Simulation summary

HSE gives In2GaN3 in P-3m1 a calculated band gap of 1.47 eV.

HSE gives ThZrTiO6(010) surface in Cm (7.8 Å film) a calculated band gap of 5.05 eV.

HSEsol gives WRh3(001) surface in Pmmn (14.2 Å film) a calculated band gap of 0.00 eV.

r²SCAN gives Hf5Zn(110) surface in P4/mmm (8.9 Å film) a calculated band gap of 0.00 eV.

r²SCAN gives the (11-20) surface of Pd3AuSn6 in R-3m (6.6 Å film) a calculated band gap of 0.00 eV.

HSE predicts that HfNb2CN2(110) surface in I4mm (11.1 Å film) has a calculated band gap of 0.00 eV.

DSH predicts that SnSi3S6 in R3 has a calculated band gap of 1.43 eV.

rVV10 predicts that a nanosheet of Nb2WS5Se in Cm (1 layer) has a calculated band gap of 0.00 eV.

HSE predicts that Ag4Cu(001) surface in Cmcm (4.0 Å film) has a calculated band gap of 0.00 eV.

HSE gives Hf2TiMoSi2(010) surface in P21/m (10.5 Å film) a calculated band gap of 0.00 eV.

HSE gives a (001)-oriented film of RhPt3In (about 8 Å thick ({110} on the underlying tetragonal axes), with Cd for the outermost In) a calculated band gap of 0.00 eV.

HSE12s predicts that a nanosheet of MoTlOCl4 in C2 (2 layers) has a calculated band gap of 2.02 eV.

PBEsol+DMFT gives the (110) surface of GdPd2In in Fm-3m (4.8 Å film) (remark: 4f levels left out) a calculated band gap of 0.00 eV.

HSE predicts that Pd3AuBi6Sb2(0001) surface in R-3 (7.9 Å film) has a calculated band gap of 0.00 eV.

HSE predicts that ScPdGa in Pnma has a calculated band gap of 0.00 eV.

GGA-PBEsol gives AgZn2AlO4 in Fmm2 (remark: doubtful: it relaxed to a cell whose proportions differ from the given one's by over 8%) a calculated band gap of 0.22 eV.

BEEF-vdW gives a (10-11)-oriented film of Al (about 11 Å thick, with Cu for the outermost Al) a calculated band gap of 0.00 eV.

HSE gives Ag3Zn3Al(0001) surface in P63/m (6.7 Å film) a calculated band gap of 0.00 eV.

r²SCAN predicts that LiMnF4(010) surface in P21/c (7.0 Å film) has a calculated band gap of 1.74 eV.

HSE12s predicts that Ge2Si in P2/m has a calculated band gap of 1.02 eV.

LAK gives Ge2Si5(100) surface in C2/m (15.7 Å film, hydrogen-capped) a calculated band gap of 1.40 eV.

HSE predicts that BaAgSF(100) surface in P4/nmm (16.8 Å film) has a calculated band gap of 2.37 eV.

HSE predicts that Ti2NSb(10-10) surface in P63/mmc (13.9 Å film) has a calculated band gap of 0.00 eV.

GGA-PBEsol gives the (100) surface of EuCu2Si2 in I4/mmm (4.0 Å film) a calculated band gap of 0.00 eV.